* gaseous NH, name: imidogen: binary-encounter-Bethe (BEB) theory on Hartree-Fock orbitals with an ωB97M-V threshold (remark: not checked against measurements) electron-impact ionization rate coefficient (Maxwellian electrons, kT = 2 eV) 1.1e-17 m³/s, electron-impact ionization rate coefficient (Maxwellian electrons, kT = 3 eV) 1.5e-16 m³/s, electron-impact ionization rate coefficient (Maxwellian electrons, kT = 5 eV) 1.5e-15 m³/s, electron-impact ionization rate coefficient (Maxwellian electrons, kT = 10 eV) 1e-14 m³/s
* gaseous Ir(acac), name: (acetylacetonato)iridium: binary-encounter-Bethe (BEB) theory on Hartree-Fock orbitals with an ωB97M-V threshold (remark: not checked against measurements; Hartree-Fock's electronic state may differ from DFT's) electron-impact ionization rate coefficient (Maxwellian electrons, kT = 2 eV) 1.5e-15 m³/s, electron-impact ionization rate coefficient (Maxwellian electrons, kT = 3 eV) 7.9e-15 m³/s, electron-impact ionization rate coefficient (Maxwellian electrons, kT = 5 eV) 3.7e-14 m³/s, electron-impact ionization rate coefficient (Maxwellian electrons, kT = 10 eV) 1.6e-13 m³/s
* gaseous SiF(NH3), name: amminefluorosilicon: binary-encounter-Bethe (BEB) theory on Hartree-Fock orbitals with an ωB97M-V threshold (remark: not checked against measurements) electron-impact ionization rate coefficient (Maxwellian electrons, kT = 2 eV) 1.7e-15 m³/s, electron-impact ionization rate coefficient (Maxwellian electrons, kT = 3 eV) 6.5e-15 m³/s, electron-impact ionization rate coefficient (Maxwellian electrons, kT = 5 eV) 2.3e-14 m³/s, electron-impact ionization rate coefficient (Maxwellian electrons, kT = 10 eV) 7.6e-14 m³/s
* gaseous GaF3, name: gallium trifluoride: binary-encounter-Bethe (BEB) theory on Hartree-Fock orbitals with an ωB97M-V threshold (remark: not checked against measurements; its ionization threshold is unsure) electron-impact ionization rate coefficient (Maxwellian electrons, kT = 2 eV) 8.5e-18 m³/s, electron-impact ionization rate coefficient (Maxwellian electrons, kT = 3 eV) 1.7e-16 m³/s, electron-impact ionization rate coefficient (Maxwellian electrons, kT = 5 eV) 2.2e-15 m³/s, electron-impact ionization rate coefficient (Maxwellian electrons, kT = 10 eV) 2e-14 m³/s
* gaseous W(CO)4(SMe2), name: tetracarbonyl(dimethyl sulfide)tungsten: binary-encounter-Bethe (BEB) theory on Hartree-Fock orbitals with an ωB97M-V threshold (remark: not checked against measurements; Hartree-Fock's electronic state may differ from DFT's) electron-impact ionization rate coefficient (Maxwellian electrons, kT = 2 eV) 1.5e-15 m³/s, electron-impact ionization rate coefficient (Maxwellian electrons, kT = 3 eV) 7.9e-15 m³/s, electron-impact ionization rate coefficient (Maxwellian electrons, kT = 5 eV) 3.8e-14 m³/s, electron-impact ionization rate coefficient (Maxwellian electrons, kT = 10 eV) 1.7e-13 m³/s
* gaseous InCl2(NHtBu), name: (tert-butylamido)dichloroindium: binary-encounter-Bethe (BEB) theory on Hartree-Fock orbitals with an ωB97M-V threshold (remark: not checked against measurements) electron-impact ionization rate coefficient (Maxwellian electrons, kT = 2 eV) 3.9e-16 m³/s, electron-impact ionization rate coefficient (Maxwellian electrons, kT = 3 eV) 3.5e-15 m³/s, electron-impact ionization rate coefficient (Maxwellian electrons, kT = 5 eV) 2.5e-14 m³/s, electron-impact ionization rate coefficient (Maxwellian electrons, kT = 10 eV) 1.4e-13 m³/s
* gaseous Nb(OH), name: hydroxoniobium: binary-encounter-Bethe (BEB) theory on Hartree-Fock orbitals with an ωB97M-V threshold (remark: not checked against measurements; Hartree-Fock's electronic state may differ from DFT's) electron-impact ionization rate coefficient (Maxwellian electrons, kT = 2 eV) 1.3e-15 m³/s, electron-impact ionization rate coefficient (Maxwellian electrons, kT = 3 eV) 5.7e-15 m³/s, electron-impact ionization rate coefficient (Maxwellian electrons, kT = 5 eV) 2.3e-14 m³/s, electron-impact ionization rate coefficient (Maxwellian electrons, kT = 10 eV) 7.8e-14 m³/s
* gaseous La(SH)2, name: bis(sulfanyl)lanthanum: binary-encounter-Bethe (BEB) theory on Hartree-Fock orbitals with an ωB97M-V threshold (remark: not checked against measurements; Hartree-Fock's electronic state may differ from DFT's) electron-impact ionization rate coefficient (Maxwellian electrons, kT = 2 eV) 2.8e-15 m³/s, electron-impact ionization rate coefficient (Maxwellian electrons, kT = 3 eV) 1.2e-14 m³/s, electron-impact ionization rate coefficient (Maxwellian electrons, kT = 5 eV) 4.5e-14 m³/s, electron-impact ionization rate coefficient (Maxwellian electrons, kT = 10 eV) 1.6e-13 m³/s
* gaseous SiS, name: silicon monosulfide: binary-encounter-Bethe (BEB) theory on Hartree-Fock orbitals with an ωB97M-V threshold (remark: not checked against measurements) electron-impact ionization rate coefficient (Maxwellian electrons, kT = 2 eV) 3.6e-16 m³/s, electron-impact ionization rate coefficient (Maxwellian electrons, kT = 3 eV) 2.7e-15 m³/s, electron-impact ionization rate coefficient (Maxwellian electrons, kT = 5 eV) 1.6e-14 m³/s, electron-impact ionization rate coefficient (Maxwellian electrons, kT = 10 eV) 6.8e-14 m³/s
* gaseous RuI2(CO)3, name: tricarbonyldiiodoruthenium: binary-encounter-Bethe (BEB) theory on Hartree-Fock orbitals with an ωB97M-V threshold (remark: not checked against measurements; its ionization threshold is unsure; Hartree-Fock's electronic state may differ from DFT's) electron-impact ionization rate coefficient (Maxwellian electrons, kT = 2 eV) 1.1e-15 m³/s, electron-impact ionization rate coefficient (Maxwellian electrons, kT = 3 eV) 7e-15 m³/s, electron-impact ionization rate coefficient (Maxwellian electrons, kT = 5 eV) 3.8e-14 m³/s, electron-impact ionization rate coefficient (Maxwellian electrons, kT = 10 eV) 1.7e-13 m³/s
* gaseous GeCl2(NH2)2, name: diaminodichlorogermane: binary-encounter-Bethe (BEB) theory on Hartree-Fock orbitals with an ωB97M-V threshold (remark: not checked against measurements) electron-impact ionization rate coefficient (Maxwellian electrons, kT = 2 eV) 2.5e-16 m³/s, electron-impact ionization rate coefficient (Maxwellian electrons, kT = 3 eV) 2.4e-15 m³/s, electron-impact ionization rate coefficient (Maxwellian electrons, kT = 5 eV) 1.7e-14 m³/s, electron-impact ionization rate coefficient (Maxwellian electrons, kT = 10 eV) 9.3e-14 m³/s
* gaseous Mo(O)EtCl, name: chloro(ethyl)oxomolybdenum: binary-encounter-Bethe (BEB) theory on Hartree-Fock orbitals with an ωB97M-V threshold (remark: not checked against measurements; Hartree-Fock's electronic state may differ from DFT's; a ground state's spin is unsure) electron-impact ionization rate coefficient (Maxwellian electrons, kT = 2 eV) 5.5e-16 m³/s, electron-impact ionization rate coefficient (Maxwellian electrons, kT = 3 eV) 3.5e-15 m³/s, electron-impact ionization rate coefficient (Maxwellian electrons, kT = 5 eV) 2e-14 m³/s, electron-impact ionization rate coefficient (Maxwellian electrons, kT = 10 eV) 1e-13 m³/s